Crystal & Space group & System & Theory & Remark & Result \\
\hline
near-interface N_O plus H in an a-SiO2/a-InGaZnO4 stack & - & 1.3 Å into the amorphous InGaZnO4 from interface 1 & hybrid DFT (HSE06) & one site in one model; a metastable level; the glass itself may hold the carrier; the passivant doesn't stay bonded at the defect; includes a wider rearrangement of the stack; an unsure charge correction; this method missed its lab check & transition level above valence band of amorphous InGaZnO4 (+6/+5) 2.51 eV \\
monoclinic ZrO2 & P21/c & substitutional Se on the O site, charge +3, spin 1/2, on the O site with 3 Zr at a mean 2.09 Å, about C1 symmetry, nucleus: Se with 2 O at 1.90 to 2.04 Å and 4 Zr at 2.58 to 3.03 Å, part of the defect and with the most spin & hybrid DFT (HSE06) & this charge is never the stable one; the isotropic part lacks core polarization; in a test radical the isotropic part was over 25% off the all-electron value & isotropic ⁷⁷Se hyperfine coupling a 869 MHz; axial ⁷⁷Se hyperfine coupling b (A∥ = a + 2b) 278 MHz \\
GaN in the flat-layer P6_3/mmc-type hexagonal structure (planarity imposed), with Ca on 16.7% and Zr on 16.7% of cation sites & - & clamped to the wurtzite phase's (0001) plane at +2% biaxial strain, one quasi-random Ga32Ca8Zr8N48 cell & r2SCAN+rVV10 & not checked against measurements & lattice constant a 3.423 Å; lattice constant c 4.842 Å \\
amorphous mixed oxide of indium, gallium and zinc in the atomic proportions 1:2:1 & - & In atom (bonded to 5 O at 2.04 to 2.20 Å), defect-free, quenched sample 8 & LAK on r2SCAN geometries & such values missed their lab check, which had only other elements; a learned potential made the glass & quadrupole coupling C_Q of ¹¹⁵In -289 MHz \\
Ta & Im-3m & yttrium replacing tantalum at the 71-degree mixed (1/2)⟨111⟩ dislocation, Burgers vector 1/2⟨111⟩, line along ⟨111⟩, glide plane (110), one defect per 8.5 Å of line & DFT (PBEsol) & - & distance from Y to its nearest atom (in the bulk) 2.92 Å; Löwdin charge of Y (in the bulk) -0.34 e \\
Ge on Ga's site with added H near the interface of Al2O3 on cation-terminated In0.5Ga0.5As(001) & - & 3.6 Å into the In0.5Ga0.5As from interface 1, the upper cation-terminated (001) face of In0.5Ga0.5As against Al2O3 & TASK & one site in one model; the passivant doesn't stay bonded at the defect; includes a wider rearrangement of the stack; the same calculation in HSE06 missed its lab check & transition level above valence band of In0.5Ga0.5As (+2/0) 0.36 eV \\
amorphous mixed oxide of indium, gallium and zinc in the atomic proportions 1:1:2 & - & O atom (bonded to 1 In and 3 Zn; 3.83 Å from the defect) at interstitial H (charge -1; as a hydroxyl; nearest metals Zn at 2.5 Å, Zn at 2.6 Å, Ga at 2.7 Å, In at 2.9 Å and Zn at 3.0 Å) & LAK on r2SCAN geometries & such values missed their lab check; a learned potential made the glass; metals trap two of the electrons, and in HSE06 such forms are almost never as stable as charge +1; includes a lasting rearrangement of the glass & quadrupole coupling C_Q of ¹⁷O 2.08 MHz \\
Cl-substituted cubic SrTiO3 (Pm-3m) ([Cl] = 2.1×10²¹ cm⁻³, 4.17% of O sites) & - & periodic array of neutral dopants, at the undoped r2SCAN lattice, no spin-orbit coupling & HSE06 on r2SCAN geometries & not checked against measurements; forms that distort the whole host were lower & dopant scattering potential for electrons (rms matrix element times cell volume, between states 0.80 Å⁻¹ apart and 0.09 eV from the band edge) 51 eV Å³ \\
first transition state in the aqueous cleavage of the Si-C bond of SiF3-CH2Si(OH)3 (a cluster model of SiC or SiCO) by HF & - & 3 further explicit waters, etchant at 1 mol/L, associative path; at this point: Si-F forms and H transfer & ωB97M-V/SMD//B3LYP-D4 & - & Si-C Wiberg bond order (bond to the leaving group) 0.81; intrinsic atomic orbital charge on the central Si 1.98 e; intrinsic atomic orbital charge on the leaving C -1.20 e; Si-F Wiberg bond order (forming bond) 0.17 \\
chlorine adatom on Si-terminated WSi2(112) (tetragonal) bearing 8.0 preadsorbed chlorine atoms per square nanometre & - & 1.24 nm² cell & rev-vdW-DF2 & this method missed its lab check on clean surfaces; the surface itself rearranges; the layer rearranges into a lower form than its reference; the layer has a lower arrangement that the search missed; may include a further rebuilding of the surface & adsorption energy (negative if bound) -2.95 eV \\
ordered In0.25Al0.75P & P-43m & substitutional Li on the Al site, an ordered alloy & hybrid DFT (HSE06) & a charge may not be stable & highest stable charge 4 e \\
a-InGaZnO4 (cooling rate 3 K/ps) & - & In atom (bonded to 6 O; 3.48 Å from the defect) at an O vacancy with one H 3.6 Å away (charge -1; as H on metal; the missing O was bonded to 2 In and 1 Zn; the metals nearest to the vacant site are Zn at 1.4 Å, Ga at 1.5 Å, In at 2.4 Å, Zn at 2.9 Å and Zn at 3.5 Å) & HSE06 on r2SCAN geometries & such values missed their lab check, which had only other elements; a learned potential made the glass; metals trap two of the electrons, and in HSE06 such forms are almost never as stable as charge +1 & quadrupole coupling C_Q of ¹¹⁵In -134 MHz \\
one F atom on free-standing graphene with a four-atom hole (one C and its three neighbours) whose 6 rim atoms each carry one H & - & where it lands & r2SCAN+rVV10 & - & distance from the sheet's mid-plane 1.06 Å; Bader charge of F -0.64 e; magnetic moment in the PAW sphere of F 0.00 μB; shortest distance from the guest F to the sheet's C 1.45 Å; largest displacement of an atom of the sheet 1.60 Å; net spin moment 1 μB \\
HfO2 & - & primary Hf recoil, monoclinic baddeleyite structure, axes a < b < c, β = 99°, bonded to 7 O, 192-atom cell at 0 K, kicked along [-0.66 0.46 -1], 10° from pointing at a bonded neighbour, on a line that passes 0.4 Å from the O atom 2.2 Å ahead, one trajectory after a recoil of 61.6 eV & r2SCAN molecular dynamics & - & potential energy over the perfect crystal's (at 1043.43 fs) 18.14 eV \\
TiHCl3 + H2 → TiH2Cl2 + HCl (gas-phase protonolysis) & - & - & collision-limit rate theory on CCSD(T)//ωB97X-D3(BJ) & the same calculation in ωB97M-V missed its lab check on rates; no saddle was found, and the real rate may be far lower & log10 of an upper bound on the rate constant in cm³ molecule⁻¹ s⁻¹ (100 °C, high-pressure limit) -34.4; log10 of an upper bound on the rate constant in cm³ molecule⁻¹ s⁻¹ (200 °C, high-pressure limit) -28.8; log10 of an upper bound on the rate constant in cm³ molecule⁻¹ s⁻¹ (300 °C, high-pressure limit) -25.1; log10 of an upper bound on the rate constant in cm³ molecule⁻¹ s⁻¹ (400 °C, high-pressure limit) -22.5 \\
a-Ga-Zn-O (cation ratio Ga:Zn = 1:2) & - & O atom (of those within 4 Å) whose 1s level changes most at an O vacancy (charge 0) & LAK with a full core hole on r2SCAN geometries & such values missed their lab check; a learned potential made the glass; some sites include a lasting rearrangement of the glass & shift of the centroid of the O K-edge absorption (relative to the same atom without the defect, mean over the 5 sites where it's bonded to 1 Ga and 3 Zn) -0.02 eV; shift of the centroid of the O K-edge absorption (relative to the same atom without the defect, mean over the 8 sites where it's bonded to 4 Zn) -0.01 eV \\
the aqueous cleavage of the Si-Si bond of SiH2(SiH3)-SiH3 (a cluster model of silicon) by HF & - & 6 further explicit waters, etchant at 1 mol/L, associative path & ωB97M-V/C-PCM//B3LYP-D4 & this method missed its lab check & Gibbs energy barrier at 25 °C (largest rise from the reactants or any minimum reached first) 113.6 kJ/mol; log10 of the Eyring rate per bond in s⁻¹ (25 °C, 1 mol/L of etchant) -7.1 \\
O diffusion along the Σ5 (001) twist grain boundary in bcc Mo & - & - & DFT (PBEsol) & the same calculation in r2SCAN missed its lab check & segregation energy from its most stable site in bulk Mo (negative if bound) -2.58 eV \\
diffusion of subsurface O toward the Ni/Si-terminated NiSi(010) surface & - & axes b < a < c, the most weakly bound atom of an adsorbed layer of 10.4 O atoms/nm² (6 per cell), with the others left on the surface, from its most stable site up to 2.15 Å deep to that on the surface & r2SCAN+rVV10 on rescaled rev-vdW-DF2 geometries & not checked against measurements; a whole plane shifted sideways, so it may depend on the slab's size; metastable, as a structure with another adatom moved lies lower & overall barrier (without zero-point energy) 1.23 eV \\
gaseous InMe(CF3) & - & name: methyl(trifluoromethyl)indium & G0W0@ωB97X-D3(BJ)//ωB97X-D3(BJ) & not checked against measurements & binding energy of occupied level 13 (counted from the highest, with levels of like energy grouped) 22.2 eV; binding energy of occupied level 14 (counted from the highest, with levels of like energy grouped) 22.4 eV; binding energy of occupied level 15 (counted from the highest, with levels of like energy grouped) 24.9 eV; binding energy of occupied level 16 (counted from the highest, with levels of like energy grouped) 37.1 eV; binding energy of occupied level 17 (counted from the highest, with levels of like energy grouped) 39.6 eV \\
the reaction Ti(N(CH3)2)2Cl2* → Ti(N(CH3)2)Cl2* + N(CH3)2* on Si-terminated C54-TiSi2(111) precovered with 7.3 CH3 per nm² & - & 1.36 nm² cell & harmonic transition-state theory on r2SCAN+rVV10//rev-vdW-DF2 & the same calculation in rev-vdW-DF2 missed its lab check on clean surfaces' barriers; the surface itself rearranges; the layer rearranges into a lower form than its reference; an adsorbed state may be short-lived; the layer has a lower arrangement that the search missed; counts from the reactant's rearranged layer; the top may be too high, as its layer is in a higher form than the reactant's; may include a further rebuilding of the surface; a lower path, on which other bonds change too, may exist; may be too fast, as any rise to the separated fragments isn't counted & log10 of the forward rate constant in s⁻¹ (200 °C) -26.4; log10 of the forward rate constant in s⁻¹ (300 °C) -20.2; log10 of the forward rate constant in s⁻¹ (400 °C) -15.8 \\
one Pb atom on free-standing monolayer 1H-MoSe2 with two neighbouring empty Se columns & - & where it lands, in a periodic sheet of 77 atoms & r2SCAN+rVV10 & - & highest filled level relative to the vacuum (on the atom's side) -5.28 eV; lowest empty level relative to the vacuum (on the atom's side) -4.56 eV \\
zircon-type ZrSiO4 & - & substitutional Al on the Si site, charge 0, spin 1/2, about Cs symmetry, nucleus: Si with 4 O at 1.62 to 1.64 Å, 3.98 Å from the atom with the most spin & hybrid DFT (HSE06) & a lower, rearranged state exists & net spin on the atom (in its Voronoi cell) 0.000 electrons \\
the reaction Ir(cod)(Cp)* → Ir(cyclo[CCHCHCHCH])(cod)* + H* on Ir(211) precovered with 7.7 NH per nm² & - & 1.82 nm² cell, cod: 1,5-cyclooctadiene & harmonic transition-state theory on r2SCAN+rVV10//rev-vdW-DF2 & the same calculation in rev-vdW-DF2 missed its lab check on clean surfaces' barriers; an adsorbate's ring lies on the surface, and has nearly left its metal; may be too fast, as any rise to the separated fragments isn't counted & log10 of the forward rate constant in s⁻¹ (200 °C) 2.5; log10 of the forward rate constant in s⁻¹ (300 °C) 4.5; log10 of the forward rate constant in s⁻¹ (400 °C) 5.9 \\